compound, system, functional, remark, result
"freestanding (101)-oriented Hf0.5Zr0.5O2 thin film 8 cation layers thick, cut from the ferroelectric orthorhombic Pca2_1 phase", "polar c axis, alternating Hf and Zr planes, 1×2 supercell, 3 F⁻ adsorbed on the positive surface and 3 O replaced by F on the negative surface per 74 Å² cell", PBEsol on r2SCAN+rVV10 geometries, not checked against measurements, E_rel of the parent crystal (reference: bulk monoclinic P21/c) 55.2 meV per cation; E_vac(P+ face) − E_vac(P− face) 0.27 eV
"freestanding (101)-oriented HfO2 thin film 8 cation layers thick, cut from the ferroelectric orthorhombic Pca2_1 phase", "[001] polar axis, two-sided HCl adsorption, 3 per side per 36 Å² cell, sides defined by the as-cut polarization", PBEsol on r2SCAN+rVV10 geometries, not checked against measurements, E_rel of the parent crystal (reference: bulk monoclinic P21/c) 60.0 meV per cation
"slab model of the tetragonal ZrO2 (100) surface (P42/nmc, free-standing, 8 cation layers)", "indexed with a = 3.6 Å, b = 3.6 Å, c = 5.2 Å, 3 × (O → NH) per 37 Å² on each surface", HSE06 on r2SCAN+rVV10 geometries, not checked against measurements, E_rel of the parent crystal (reference: bulk monoclinic P21/c) 95.3 meV per cation